DFT results

* chalcopyrite lithium aluminum telluride: HSE06 hybrid DFT theoretical band gap 3.08 eV
* Cs₃Bi₂I₆Cl₃ [#164]: r²SCAN+rVV10 formation enthalpy -1.32 eV atom⁻¹
* ScGa17O18(AsO4)6 [P1]: r²SCANh theoretical band gap 4.47 eV
* Zr3GeSi [Cmmm], (201) surface: r2SCAN meta-GGA surface energy σ 2.05 J m-2
* Co₄Al (121) [#87]: r2SCAN meta-GGA vacuum work function 4.94 eV
* V₈GaC₄ [#194]: DFT (PBEsol) square-wire resistivity ρ (w = 8 nm, T = 300 K) 44.3 μΩ cm
* MoAlB MAB phase [Cmcm], (010) surface: r2SCAN meta-GGA ΔE_O* (r2SCAN) -1.69 eV, ΔE_C* (r2SCAN) 1.66 eV, difference in adsorption energies (C minus O) at the r²SCAN level 3.356 eV
* La₂Ni₂Ag (151) [#65], spin-paired calculation: r2SCAN meta-GGA surface energy σ 0.94 J m-2
* Bi₂NiO₆ (110) [#136], on: cation, u: Ni 6: r²SCAN+U with 6 eV on Ni (remark: with the H2O split) cation-site H₂O adsorption energy -1.94 eV, E_ads(CO) − E_ads(H₂O) on a metal or metalloid ion 1.54 eV
* CeIrGa [#62]: r2SCAN meta-GGA volume per atom 19.5 Å³/atom
* La₃Ta₂P₂N₄ [#139]: r2SCAN meta-GGA formation enthalpy -1.55 eV atom⁻¹
* GaAlN2 [Pna21]: r²SCAN+rVV10 D_calc 4.78 g/cm3, energy above the convex hull of competing phases 2 meV per atom, cohesion energy 5.29 eV atom⁻¹